Simulation summary

Sc8Si3Te4Se (R-3m), neutral Te vacancy (site 1 of 2), 32-atom cell by HISS → density of states N(E) averaged over approximately EF ± 0.4 eV 0.297 states/eV per atom
Pt5PdCu4 (P4/mmm), (110) surface, 3.9 Å film by PET-OMat-S (machine-learned potential) → surface energy 1.81 J m-2
PtY₂Si₃ (Fmmm), v_Pt (q = 0) defect, simulation box of 24 atoms by hybrid DFT (HSE06) → density of states N(E) averaged over approximately EF ± 0.4 eV 0.307 states/eV per atom
Ru₂ZrSi₂ (I4/mmm), (100) surface plane, 4.1 Å slab by HISS (remark: doubtful: it includes the strain energy of another functional's geometry) → surface energy 2.72 J m-2
Ru4Rh3Co5 (P3m1), Pd substituting for Ru (site 1 of 4), 25% Pd by hybrid DFT (HSE06) → density of states N(E) averaged over approximately EF ± 0.4 eV 0.566 states/eV per atom, spin polarization near the Fermi level -12.40 %, total spin magnetic moment of the cell 16.31 μB, maximum local spin moment 2.382 μB
NbOCl₂Br (C2) by rVV10 → length of lattice vector a 12.54 Å, unit-cell parameter b 3.915 Å, lattice constant c 10.94 Å
AuYSi (Cmc2₁) by hybrid DFT (HSE06) → density of states N(E) averaged over approximately EF ± 0.4 eV 0.340 states/eV per atom
Cs2PbSbH (P21/m) by DFT-PBEsol → arithmetic mean of the Voigt and Reuss shear moduli 5.72 GPa, modulus of elasticity (Hill average) 15.15 GPa, ν_VRH 0.325, isotropic aggregate VP 2.066 km s⁻¹, polycrystalline transverse sound velocity 1.052 km s⁻¹